ωB97M-V//ωB97X-D3(BJ) run on homogeneous gas-phase protolytic reaction between Al(C2H5)2(CH3O) and CH3OH producing Al(C2H5)(CH3O)2 and C2H6 (remark: this method missed its lab check on activation energies) finished: activation enthalpy at 298 K relative to the separated reactants on the singlet surface = -18.3 kJ/mol
LAK on r2SCAN geometries run on amorphous Ga2O3 (a-Ga2O3), Ga atom (bonded to 5 O at 1.86 to 2.15 Å), no defects, quench #6 (remark: such values missed their lab check; a learned potential made the glass) finished: nuclear quadrupole coupling constant C_Q of ⁷¹Ga = -20.9 MHz
scalar-relativistic r2SCAN run on Hf + Hg system (two neutral atoms in free space), lowest electronic state found, positive when Hg carries the partial positive charge finished: electric dipole moment μ(r = 0.45 Å) = -2.49 D, electric dipole moment μ(r = 0.5 Å) = -3.13 D, electric dipole moment μ(r = 0.6 Å) = -3.87 D, electric dipole moment μ(r = 0.7 Å) = -4.91 D, electric dipole moment μ(r = 0.8 Å) = -5.10 D, electric dipole moment μ(r = 0.9 Å) = -2.03 D
transition-state theory on HSE06-D3(BJ)//r2SCAN+rVV10 with a ωB97M-V cluster correction run on otherwise H-terminated Si(001)-(2×1) with rebonded SB steps, reaction SiH3CH3(g) → SiH3* + CH3* (dissociative adsorption) at the two atoms of the upper terrace's last dimer (bare Si and bare Si), surface supercell of 4.73 nm² (remark: r2SCAN+rVV10 missed its lab check on barriers; a bare dimer is flat rather than buckled in some state) finished: log10 of the reaction rate per free site in s⁻¹ from the gas at 1 Torr and 400 °C = -5.5, log10 of the reaction rate per free site in s⁻¹ from the gas at 1 Torr and 600 °C = -3.8, log10 of the reaction rate per free site in s⁻¹ from the gas at 1 Torr and 800 °C = -2.7, log10 of the reaction rate per free site in s⁻¹ from the gas at 1 Torr and 1000 °C = -1.9, log10 of the surface reaction rate constant in s⁻¹, starting from the adsorbed state, at 400 °C = 2.5, log10 of the surface reaction rate constant in s⁻¹, starting from the adsorbed state, at 600 °C = 4.7
BEEF-vdW on rev-vdW-DF2 geometries run on clean Pt(111), ordered monolayer of the carboxylic acid C13H26O2 (R-COOH → RCOO* + ½ H2, R = dodecyl), packing density 5 molecules/nm², 1 per supercell (remark: not checked against measurements) finished: reaction energy per molecule relative to the uncoated surface and gas-phase molecules (negative = favorable) = -0.52 eV, work function of the bare surface = 5.92 eV
DD-r2SCAN run on alpha-Al2O3, copper substituting for aluminum, μ_tot(q = 0) = 2 μB, μ_tot(q = -1) = 1 μB finished: charge-state transition level (-1/0) referenced to the VBM = 3.37 eV, charge-state transition level (-1/0) under the CBM = 6.78 eV
RPBE run on near-interface regular Si–O bond, a-HfO2 on a-SiO2, 1.3 Å into the amorphous SiO2 from interface 1, total charge 0, reaction: among the atoms of Si-O + HCl, a step that breaks Cl-H and forms O-H and Si-Cl (remark: one path at one site in one model; a more direct path may be much lower; more than one step, with one saddle converged; not checked against measurements) finished: barrier for the forward reaction = 2.66 eV
harmonic transition-state theory on rev-vdW-DF2 run on loss of one H atom from adsorbed CH2CH2NCH2 to the surface, forming CH2CHNCH2* and H*, on Al-terminated Ni2Al3(10-11) (remark: this method missed its lab check on barriers) finished: log₁₀ of the forward rate constant kf (s⁻¹) at 200 °C = 10.1, log₁₀ of the forward rate constant kf (s⁻¹) at 300 °C = 10.6, log₁₀ of the forward rate constant kf (s⁻¹) at 400 °C = 10.9, base-10 logarithm of the per-site reverse rate constant in s⁻¹ at 300 °C and unit coverages = 6.8
harmonic transition-state theory on optB88-vdW//rev-vdW-DF2 run on PF2* → PF* + F* on Rh(100) (remark: the same calculation in rev-vdW-DF2 missed its lab check on barriers) finished: log₁₀ of the forward rate constant kf (s⁻¹) at 200 °C = 8.1, log₁₀ of the forward rate constant kf (s⁻¹) at 300 °C = 8.9, log₁₀ of the forward rate constant kf (s⁻¹) at 400 °C = 9.5, base-10 logarithm of the per-site reverse rate constant in s⁻¹ at 300 °C and unit coverages = 3.7
rev-vdW-DF2//r2SCAN+rVV10 run on Ru(10-10) with 4.4×10¹⁴ cm⁻² F adsorbed on the terrace, etch step *RuF2 + *F → RuF3(g) (the Ru is an adatom, and takes F from the terrace), cell area 0.92 nm² (remark: not checked against measurements; its electronic state is in doubt; r2SCAN+rVV10's magnetism here may be an artefact; the open-shell product is less sure) finished: ΔE to the separated products = 4.79 eV, product desorption energy = 4.75 eV
r2SCAN+rVV10//rev-vdW-DF2 run on TaNI3* decomposition to TaI3* + N* on the N termination of ε-TaN(10-11) (remark: this method puts whole depositions too far uphill) finished: reaction energy E_rxn, non-interacting separate adsorbates = 0.65 eV
PBEsol on r2SCAN geometries run on NbB2 [P6/mmm], vacancy-assisted iron migration, on the Nb sublattice, in a pair with one Nb vacancy (remark: not checked against measurements; an upper bound; activation energies built on it missed their lab check) finished: migration energy in the (001) plane = 4.82 eV, upper bound on the 3D migration barrier = 6.52 eV, maximum saddle-point energy of the dopant-moving jumps, with the lowest dopant–vacancy pair as zero = 1.56 eV
rev-vdW-DF2 run on α-cristobalite SiO2(101) slab bearing 4.9 single silanols (≡Si-OH) per square nanometer of surface, band of the O-H stretch of weakly hydrogen-bonded OH bonded to Al and Si (one mode per cell) at the reacting site before the step Al-O-H* + Hf(NMe2)4 → Al-O-Hf(NMe2)3* + HNMe2 (earlier: AlMe3 monomer binds at O-H and loses Me as CH4, then H2O replaces the grafted group's Me with OH, releasing CH4 (twice)), simulation cell of 1.6 nm² (remark: not checked against measurements) finished: IR band intensity per simulation cell (electric field along the surface normal) = 0.8 km/mol
HSE06 hybrid DFT run on C [Fd-3m], Be on C's site next to Be on C's site, charge +1, spin 1/2, about Cs symmetry, nucleus: C with 3 C at 1.50 to 1.53 Å and 1 Be at 1.86 Å, 2.71 Å from the atom with the most spin, mean of 2 alike finished: isotropic HFCC for ¹³C = 38.2 MHz, anisotropic ¹³C HFC A_aniso (A∥ = A_iso + 2A_aniso) = 14.1 MHz, Voronoi spin population of the atom = 0.119 electrons, s-orbital spin population in the atom's PAW sphere = 0.008 electrons, p-orbital spin population in the atom's PAW sphere = 0.075 electrons
r2SCAN meta-GGA run on a-InGaZnO (In:Ga:Zn = 3:1:2), O atom (bonded to 1 Ga and 3 Zn; to 1 Ga and 2 Zn without the defect; 2.88 Å from the defect) at an O vacancy with one H 2.8 Å away (charge -1; as H on metal; the missing O was bonded to 2 In, 1 Ga and 1 Zn; the metals nearest to the vacant site are In at 1.5 Å, In at 2.1 Å, Zn at 2.2 Å, Ga at 2.2 Å and Ga at 3.4 Å) (remark: such values missed their lab check; a learned potential made the glass; metals trap two of the electrons, and in HSE06 such forms are almost never as stable as charge +1) finished: C_Q(¹⁷O) = -3.57 MHz, EFG tensor asymmetry = 0.52
HSE06 hybrid DFT run on wurtzite AlN [P63mc], aluminum vacancy adjacent to carbon substituting for nitrogen, net magnetization 1 μB (q = +1), 0 μB (q = 0), metastable geometry for q = +1 (remark: it has rearranged away from the named sites; one charge is never the lowest (negative U); the same atoms are lower as another defect) finished: configuration coordinate displacement ΔQ for the +1/0 transition = 1.74 amu^½ Å, largest atomic displacement between the +1 and 0 charge states = 0.18 Å
harmonic transition-state theory on r2SCAN+rVV10//rev-vdW-DF2 run on the reaction Co(CH3NC(CH3)NCH2)* → Co* + CH3NC(CH3)NCH2* on Co/Si-terminated CoSi2(110) (remark: the same calculation in rev-vdW-DF2 missed its lab check on barriers; an earlier saddle may be higher) finished: log₁₀ of the forward rate constant kf (s⁻¹) at 200 °C = 10.6, log₁₀ of the forward rate constant kf (s⁻¹) at 300 °C = 11.0, log₁₀ of the forward rate constant kf (s⁻¹) at 400 °C = 11.4, base-10 logarithm of the per-site reverse rate constant in s⁻¹ at 300 °C and unit coverages = 4.5
HSE06 hybrid DFT run on V,N-codoped polar orthorhombic ZrO2 (Pca2₁) with V on 3.12% of cation sites and N on 1.56% of anion sites, fully relaxed Zr31VO63N supercell, one special quasi-random structure (remark: not checked against measurements) finished: unit-cell edge length a = 5.280 Å, b lattice parameter = 5.049 Å, unit-cell parameter c = 5.079 Å
HISS + transition-state theory with a kT/h prefactor run on oxygen vacancy close to the interface between amorphous SiO2 and (-201) β-Ga2O3, 0.4 Å into the amorphous SiO2 from interface 1, total charge +2, reaction: H in the O vacancy + H on a nearby anion → the vacancy + H2 (remark: one path at one site in one model; an end point may not be fully relaxed; more than one step, with one saddle converged; the reactants have a lower arrangement; not checked against measurements) finished: log10(kf/s⁻¹) with zero-point energy correction at 125 °C = 6.5, log10(kf/s⁻¹) with zero-point energy correction at 400 °C = 9.4
r2SCAN meta-GGA run on added Zr atom in a-Ti38B25N37, relaxed from the largest voids, site-averaged (remark: a learned potential made the glass) finished: atoms-in-molecules (AIM) charge on Zr at the saddle of the easiest diffusion jump = 1.93 e, Bader atomic volume of Zr at the saddle point of the lowest-barrier jump = 12.7 Å³, m_Zr at the transition state (TS) of the lowest-barrier hop = 0 μ_B, Zr nearest-neighbor distance in the transition state of the easiest hop = 2.14 Å
r2SCAN on r2SCAN+rVV10 geometries run on bare Cu(111), C atom (in C10H14CuO4; bonded to O and 2 C; one of 4 alike) of the adsorbed product of the step Cu(acac)2 → Cu(acac)* + acac*, coverage 1.14 per nm² (remark: the product may have lower forms) finished: Q_Bader of C (ground state) = 0.82 e, Bader charge of C with the core hole (hole charge included) = -0.34 e, core-hole-induced increase in the adsorbate's Bader electron count (overestimates CT) = 0.88, max–min spread in initial-state C 1s chemical shifts among like atoms = 0.09 eV
LAK on r2SCAN geometries run on amorphous gallium-zinc oxide (1:2 Ga:Zn), Zn atom (bonded to 4 O at 1.90 to 2.07 Å), no defects, quench #4 (remark: such values missed their lab check; a learned potential made the glass) finished: zinc-67 quadrupolar coupling C_Q = 32.4 MHz
r2SCAN meta-GGA run on TiSi2 [Cmcm], interstitial boron (B_i) diffusion, B replacing and ejecting Si, highest-energy saddle for (010) in-plane diffusion, first shell 3 Si + 3 Ti, host Si atoms displaced from lattice sites (remark: rough, from a coarse k-mesh) finished: Ω_rel = 10.2 Å³
ωB97M-V//r2SCAN+rVV10 run on MgF2(110), ligand transfer F* + SiCl4 → Cl* + SiFCl3, which hands Cl to a top Mg atom (originally bonded to 5 F), cell area 1.58 nm² (remark: not checked against measurements; the ligand ends on another atom) finished: ΔE from the most strongly bound state found to the isolated products = 0.91 eV